{"compound": "clean (100) surface of MgO", "system": "surface Mg atom (bonded to 5 O; 2.2 Å below the adsorbate-free surface's top heavy atom) beside intact adsorbed SiH2Cl2, coverage 0.71 per nm²", "method": "r2SCAN on r2SCAN+rVV10 geometries", "remark": "a bond of the surface opens", "Bader effective charge of magnesium in the ground state [e]": 1.66, "final-state Bader charge of Mg, including the core-hole charge [e]": 2.26}
{"compound": "ZnO", "system": "indium–magnesium complex (In_Zn–Mg_Zn), charge +1, atom: Mg with 4 O at 1.94 to 1.99 Å, part of the defect", "method": "r2SCAN", "ground-state partial charge on magnesium from Bader analysis [e]": 1.66}
{"compound": "Mg adatom on a free-standing 1H-MoTe₂ monolayer containing a single top-layer Te vacancy", "system": "where it lands from below", "method": "r2SCAN+rVV10", "Bader charge on the Mg atom [e]": 0.97, "Hirshfeld-partitioned spin magnetization on Mg [μB]": 0.65, "total magnetisation [μB]": 0, "shortest Mg–Te interatomic distance [Å]": 2.90}
{"compound": "ZnGaInO₄", "space_group": "P2/m", "system": "magnesium–fluorine complex (Mg_Zn–Fᵢ), Ga and Zn ordered in rows, charge -1, atom: Mg with 1 F at 1.91 Å and 5 O at 2.01 to 2.21 Å, part of the defect", "method": "r2SCAN", "ground-state partial charge on magnesium from Bader analysis [e]": 1.69}
{"compound": "Mg_i in amorphous Al₃O₃N", "system": "charge +2, mean over cells", "method": "r2SCAN", "remark": "a learned potential made the glass", "Bader atomic charge of Mg at the migration starting point [e]": 1.75, "total magnetisation at the starting point of the migration path [μB]": 0, "first-neighbor distance of Mg at the starting point of the migration path [Å]": 1.92, "strain energy of the glass in the initial state of migration [eV]": 2.56}
{"compound": "AlN", "space_group": "P6₃mc", "system": "brittle cleavage along a (101̄0) sheet of Mg solutes occupying Al lattice sites, wurtzite structure, 1.62 Mg per nm² or 1 per 4 primitive cells of the plane, neutral cell, cut between atomic planes 1.79 Å apart, with Al and N outermost on both sides, with Mg on the relaxed surface after cleaving", "method": "r2SCAN", "Bader charge on Mg [e]": 1.64, "d_min(Mg-N) [Å]": 1.983, "height of magnesium relative to the outermost substrate atom [Å]": 0.10, "local magnetic moment on Mg [μB]": 0.00}
{"compound": "one Mg atom on free-standing monolayer 1T-SnS2 with two S vacancies, one in each face and as close as they can be", "system": "where it lands", "method": "r2SCAN+rVV10", "Bader charge on the Mg atom [e]": 1.62, "Hirshfeld-partitioned spin magnetization on Mg [μB]": 0.00, "total magnetisation [μB]": 0, "shortest Mg–S interatomic distance [Å]": 2.35, "shortest Mg–Sn interatomic distance [Å]": 2.72}
{"compound": "Mg_i in amorphous MgSiO₃", "system": "charge +2, mean over cells", "method": "r2SCAN", "remark": "a learned potential made the glass", "Bader atomic charge of Mg at the migration starting point [e]": 1.77, "total magnetisation at the starting point of the migration path [μB]": 0, "first-neighbor distance of Mg at the starting point of the migration path [Å]": 1.94, "strain energy of the glass in the initial state of migration [eV]": 2.36}
{"compound": "Mg_i in amorphous Al₂O₃", "system": "charge +2, mean over cells' lowest sites", "method": "r2SCAN", "remark": "a learned potential made the glass", "Bader charge on the Mg atom [e]": 1.76, "total magnetisation [μB]": 0}
{"compound": "single Mg atom on freestanding pristine monolayer ZrS₂ in the 1T phase", "system": "where it lands", "method": "r2SCAN+rVV10", "Bader charge on the Mg atom [e]": 1.68, "shortest Mg–S interatomic distance [Å]": 2.34}
{"compound": "sapphire (Al₂O₃)", "system": "magnesium–vacancy complex (Mg_Al–Va_O), charge +1, atom: Mg with 5 O at 1.91 to 2.06 Å, part of the defect", "method": "r2SCAN", "ground-state partial charge on magnesium from Bader analysis [e]": 1.65}